{"formula": "As", "sg": "Cmce", "xc": "r²SCAN+D4", "crystal density [g/cm^3]": 5.25, "energy relative to competing phases [meV per atom]": -4, "observed": "density 5.577 g/cm³ (arsenolamprite (orthorhombic, black phosphorus type), calculated from X-ray cell, natural mineral)"}
{"formula": "La₂Pt₂O₇", "sg": "Fd-3m", "xc": "DFT-r2SCAN", "crystal density [g/cm^3]": 8.85, "energy relative to competing phases [meV per atom]": 1, "cohesive energy [eV per atom]": 5.68}
{"formula": "Ti₃WC₄", "sg": "P6₃/mmc", "xc": "DFT-r2SCAN", "crystal density [g/cm^3]": 7.70, "energy relative to competing phases [meV per atom]": 3, "cohesive energy [eV per atom]": 7.36, "DOS(EF) [per eV per atom]": 0.06}
{"formula": "Zr5AlSi2N", "sg": "Cmcm", "xc": "DFT-r2SCAN", "crystal density [g/cm^3]": 5.85, "energy relative to competing phases [meV per atom]": 45, "cohesive energy [eV per atom]": 6.17, "DOS(EF) [per eV per atom]": 0.61}
{"formula": "Na5Mn2AlF12", "sg": "P-1", "xc": "r²SCAN+U", "crystal density [g/cm^3]": 3.25, "energy relative to competing phases [meV per atom]": 42}
{"formula": "Y₂ScCS₂", "sg": "P6₃/mmc", "xc": "DFT-r2SCAN", "crystal density [g/cm^3]": 4.43, "energy relative to competing phases [meV per atom]": 112, "cohesive energy [eV per atom]": 6.00, "DOS(EF) [per eV per atom]": 0.23}
{"formula": "Gd₂Mn₂Ni₅Cu₃", "sg": "Cmc2₁", "xc": "DFT-r2SCAN", "crystal density [g/cm^3]": 8.68, "energy relative to competing phases [meV per atom]": 19, "cohesive energy [eV per atom]": 4.37, "DOS(EF) [per eV per atom]": 0.51}
{"formula": "Ca4TlPb3", "sg": "Im-3m", "xc": "DFT-r2SCAN", "crystal density [g/cm^3]": 6.87, "energy relative to competing phases [meV per atom]": 11, "cohesive energy [eV per atom]": 2.97, "DOS(EF) [per eV per atom]": 0.54}